Simulation summary

| formula | symmetry | case | method | remark | result |
|---|---|---|---|---|---|
| Nb-Au-Zn compound NbAu₂Zn₃ | P4/mmm | (101)-oriented surface, 8.3 Å thick film | r²SCAN | doubtful | D(E) averaged from about 0.2 eV below to about 0.2 eV above EF 0.468 states/eV per atom |
| InAl₅P₆ (indium aluminum phosphide) | C222 | neutral In on the P site (InP) (next to 4 Al), 24 atoms/cell | DFT-LDA | - | calculated maximum gap around the Fermi energy 0.305 eV; calculated HOMO-LUMO gap 0.000 eV |
| CsFe2Se3 | Cmcm | (110) surface, 14.8 Å film | HSE | doubtful | vacuum work function 3.90 eV |
| Sr5SnSe6 | C2/m | - | DFT-LDA | - | calculated bandgap energy 2.42 eV |
| Ba₂LaRuO₆ (barium lanthanum ruthenium oxide) | R3̄ | - | r2SCAN+rVV10 | not the ground state | calculated maximum gap around the Fermi energy 0.997 eV; calculated HOMO-LUMO gap 0.997 eV |
| BaCd₂N₂ (barium cadmium nitride) | P3̄m1 | - | r²SCAN | - | a 3.893 Å; cell length c 6.857 Å; ρ 7.199 g/cm^3; mean NN distance 2.462 Å; average distance between Ba and its 6 nearest neighbours 2.877 Å |
| Ag-Cu compound Ag₃Cu₇ | R3̄m | - | GGA-PBEsol | - | D(E) averaged from about 0.4 eV below to about 0.4 eV above EF 0.290 states/eV per atom; VRH shear modulus G 46.84 GPa; VRH-averaged elastic modulus E 126.9 GPa; elastic constant C11 228.4 GPa; elastic constant C12 113.3 GPa; elastic constant C13 97.62 GPa |
| Mn₃BeSe₄ (manganese beryllium selenide) | P4̄3m | - | SevenNet-l3i5 (machine-learned potential) | not the ground state | aggregate shear-wave velocity VS 1.856 km s⁻¹; Debye temperature from elastic wave velocities 217.0 K |
| Hf-In compound Hf₅In₂ | - | (100) thin film, approx. thickness: 13 Å, orientation: {211} (parent cubic basis), substitution: Nb for outermost Hf | r²SCAN | - | D(E) averaged from about 0.2 eV below to about 0.2 eV above EF 0.814 states/eV per atom |
| Y₃RuGa₃Ge₂ (yttrium ruthenium gallium germanide) | P6̄2m | (101̄0)-oriented surface, 11.9 Å thick film | r²SCAN | - | specific surface energy 1.26 J/m² |
| Sr-Pd-Zn compound Sr₄Pd₅Zn₃ | P6̄m2 | substitutional Au on the Pd site (AuPd) (site 2 of 4), 1/15 substitution | HISS | - | D(E) averaged from about 0.4 eV below to about 0.4 eV above EF 0.333 states/eV per atom |
| Ta₆MoC₇ (tantalum molybdenum carbide) | C2/m | substitutional Hf on the Ta site (HfTa) (site 1 of 3), 1/18 substitution | HSE | doubtful: the cell isn't fully relaxed | ΔE_sub -0.74 eV |
| NbMoSe4 | C2/m | - | rVV10 | - | average volume per atom 22.1 A^3/atom |
| Y-Sc-Ag compound Y₃ScAg₂ | P4/mmm | (101)-oriented surface, 17.0 Å thick film | r²SCAN | - | D(E) averaged from about 0.2 eV below to about 0.2 eV above EF 1.004 states/eV per atom |
| In₄HfSn₂O₁₂ (indium hafnium tin oxide) | P1 | - | r2SCAN+rVV10 | - | lowest photon energy hν with α ≥ 10 μm⁻¹ 3.953 eV; reflectivity at 589 nm 13.03 %; index of refraction at 589 nm 2.130; k at 589 nm 0.000; index of refraction at 193 nm 2.228; k at 193 nm 0.682 |
| MgOsO₄ (magnesium osmium oxide) | Cmmm | (010)-oriented surface, 13.0 Å thick film | SevenNet-0+D3(BJ) (machine-learned potential) | - | specific surface energy 0.70 J/m² |
| κ-Zr₉Mo₄O₃ | - | substitutional Ta on the Zr site (TaZr) (14-fold site), 1/18 substitution | WC | - | D(E) averaged from about 0.4 eV below to about 0.4 eV above EF 0.703 states/eV per atom |
| ordered Sn₀.₆Si₀.₄ | Cm | substitutional Ge on the Si site (GeSi) (next to 1 Si and 3 Sn), 1/12 substitution | HSE | - | ΔE_sub -0.17 eV |
| La₂Ir₄NiGe₃ (lanthanum iridium nickel germanide) | P4̄m2 | substitutional Ag on the Ir site (AgIr) (site 2 of 3), 1/12 substitution | HSE | - | ΔE_sub 1.88 eV |
| hexagonal TaB₂ | - | substitutional Au on the Ta site (AuTa), 1/24 substitution | HSE | - | D(E) averaged from about 0.4 eV below to about 0.4 eV above EF 0.256 states/eV per atom |
| Pt-Ag compound Pt₃Ag₇ | Pmm2 | (110)-oriented surface, 6.9 Å thick film | vdW-DF-cx | doubtful: it includes the strain energy of another functional's geometry | specific surface energy 1.53 J/m² |
| CdZn₂O₃ (cadmium zinc oxide) | Cc | (010)-oriented surface, 15.1 Å thick film | SevenNet-0 (machine-learned potential) | - | specific surface energy 0.77 J/m² |
| Zr₂Sn₃S₇Se₃ | Cm | free-standing 2D crystal, 2-layer | HISS | - | electron affinity χ 5.22 eV |
| Ga₅AlNP₅ | Pm | substitutional In on the Ga site (InGa) (site 4 of 5), 1/10 substitution | DFT-LDA | doubtful: it includes the strain energy of another functional's geometry | ΔE_sub 0.52 eV |
| Cu-Ir-In compound CuIr₃In₈ | Pm3̄m | - | PET-MAD-S 1.6 (machine-learned potential) | - | aggregate shear-wave velocity VS 1.625 km s⁻¹; Debye temperature from elastic wave velocities 196.8 K |
| Nb-Pt compound NbPt₃ | Pmmn | (100)-oriented surface, 9.1 Å thick film | PET-MAD-S 1.6 (machine-learned potential) | - | specific surface energy 1.97 J/m² |
| IrPdGe (iridium palladium germanide) | P4/nmm | - | GGA-PBEsol | - | a 3.837 Å; cell length c 6.277 Å |
| Sc-Hf-Ga compound Sc₂HfGa | P4/mmm | - | PET-MAD-S 1.6 (machine-learned potential) | - | average volume per atom 21.0 A^3/atom |
| NiSe₄S₂F₂ | Cm | - | BEEF-vdW | doubtful: it includes the strain energy of another functional's geometry | NiS₆F₂–NiSe₆F₂ mixing energy (P1̄ endmembers as reference) 10.74 meV per atom |
| kieserite-type H₂MnSeO₅ | - | - | r²SCAN | not the ground state | a 7.092 Å; cell length b 8.252 Å; cell length c 7.870 Å |
| TlFeF₆ (thallium iron fluoride) | R3̄ | neutral interstitial Li atom (Liᵢ), relative to the pure elements, supercell of 32 atoms | vdW-DF-cx | doubtful: it includes the strain energy of another functional's geometry | ΔEf -4.03 eV |
| LaInO3 | P21/m | (010) surface, 6.1 Å film | HSE | - | calculated bandgap energy 3.92 eV |